When In₂Mg (space group Cm) is calculated with HSEsol, the calculated energy band gap is 0.00 eV.

When Ba₂F₄O₃W (space group Cc) is calculated with CAM-B3LYP, the calculated energy band gap is 8.36 eV.

When Ti4NiPt (space group P4/mmm) is calculated with HSE12s, the calculated energy band gap is 0.00 eV.

When Ba2GeP2 (space group P21/c) is calculated with GLLB-SC, the calculated energy band gap is 1.17 eV.

We ran r2SCAN+D3(BJ) on Sc4Te3S9 (space group Cm) and found that its calculated energy band gap is 0.00 eV.

We ran MS-B86bl on B₃C₅Ce₃U (space group Pmm2) and found that its calculated energy band gap is 0.00 eV.

We ran HISS on AlGeSc(100) (space group P4/nmm) (t_film = 3.9 Å) and found that its calculated energy band gap is 0.00 eV.

When CoGdSi₃(100) (space group I4mm) (t_film = 4.0 Å) is calculated with r2SCAN meta-GGA, the calculated energy band gap is 0.00 eV.

When CaIrSn₃(100) (space group I4mm) (t_film = 7.1 Å) is calculated with HSE06 hybrid DFT, the calculated energy band gap is 0.00 eV.

We ran HISS on CdHg₂Se₅Zn₂(11-20) (space group R3m) (t_film = 8.4 Å) and found that its calculated energy band gap is 2.21 eV.

We ran HISS on AgAl₃(100) (space group P4/nmm) (t_film = 8.6 Å) and found that its calculated energy band gap is 0.00 eV.

When AuPt₂Zn (space group P4/mmm) is calculated with r2SCAN+SOC, the calculated energy band gap is 0.00 eV.